Calculations on Cs₃K₃H₄F₂ [No. 5] with BEEF-vdW yield a calculated electronic band gap of 3.26 eV.

With r²SCAN+D3(BJ), we obtain for S [R-3m] (at 1.5 GPa) a reflectance at 589 nm of 54.90 %, a refractive index at 589 nm of 1.848, an imaginary part of the refractive index at 589 nm of 2.878, a refractive index at 193 nm of 2.163 and an imaginary part of the refractive index at 193 nm of 0.381. In experiments on S (orthorhombic, Fddd) at ambient pressure, the refractive index is 2.04 (at 589 nm, anisotropic crystal).

Calculations on RuPtPdNi5 [P4/mmm] with PET-OMat-S (machine-learned potential) yield a modulus of rigidity (Hill average) of 82.50 GPa, a Hill-averaged Young's modulus of 216.1 GPa, a C11 of 263.1 GPa, a C12 of 157.9 GPa, a C13 of 154.5 GPa and a C33 of 244.9 GPa.

Calculations on Ba₂CoPtN [No. 123] (under 2 GPa pressure) with GGA-PBEsol yield a magnetic moment of 0.00 μ_B/atom.

With AM05, we obtain for La₂ScInO₆ [No. 12] a calculated electronic band gap of 4.23 eV.

Calculations on SrMgS2O8 [R-3] with GGA-PBEsol yield an enthalpy of formation of -2.20 eV atom⁻¹.

With MACE-MPA-0 (machine-learned potential), we obtain for Ti₅CuNi₂ [No. 131] a mean atomic volume of 14.4 Å³/atom.

With HISS, we obtain for FeCo₃Pt [No. 11] ((001) biaxial strain, ε = +0.75%) (remark: doubtful: the cells may be in different spin or electronic states, so their differences needn't come from the stated change) a magnetic moment of 1.90 μ_B/atom.